Q: What does PBEsol give for trigonal Co2Pd [P-3m1]?
A: The average volume per atom is 12.0 Å^3/atom.

Q: What does PBEsol give for monoclinic GeO8SiSn2 [C2] ((100) in-plane biaxial strain of +1.5%, no out-of-plane cell relaxation)?
A: The ΔE vs. the undeformed cell is 0.141 meV atom⁻¹ and the direction-averaged in-plane stress σip (positive for tension) is 0.473 GPa.

Task: estimate the MACE-MPA-0 (machine-learned potential) result for Li4VCO6 [C2].
Answer: average volume per atom 10.3 Å^3/atom

Q: What does PBE give for YPt2Ga2 [I4/mmm] (-3% biaxial strain in the (110) plane)?
A: The a is 4.229 Å, the c-axis lattice parameter is 10.44 Å, the density ρ is 11.05 g/cm^3, the average distance from each atom to its closest neighbor is 2.623 Å, the shortest Y–neighbor distance in the first coordination shell is 3.103 Å and the distance from Y to its farthest first-shell neighbor is 3.368 Å.

Q: What does rev-vdW-DF2 give for alpha-quartz O2Si (under biaxial strain of +1% in the (0001) plane)?
A: The ΔE vs. the undeformed cell is 0.744 meV atom⁻¹ and the direction-averaged in-plane stress σip (positive for tension) is 0.942 GPa.

Q: What does PBE+D3(BJ) give for α-BrNZr ((001) in-plane biaxial strain of +1.6%, no out-of-plane cell relaxation)?
A: The calculated energy gap is 1.67 eV.

Q: What does BLYP give for rhombohedral Al2Cu5Pt [R-3m]?
A: The density of states within about 0.2 eV of the Fermi energy is 0.258 states/eV per atom.

Task: estimate the PET-OMat-S (machine-learned potential) result for Y5Pd2Bi [I4/mcm].
Answer: E_form -0.71 eV atom⁻¹